{"compound": "polar o-phase ZrO₂ (Pca21, No. 29) with Se at an anion-site fraction of 6.25%", "system": "σ = 0, Zr₃₂O₆₀Se₄ cell, uniform +P → tetragonal → −P switching", "method": "LDA", "remark": "not checked against measurements; the band's highest image may be no saddle; the tetragonal structure is no minimum here, so the path may pass by others", "barrier height for polarization switching [meV per formula unit]": 210.6}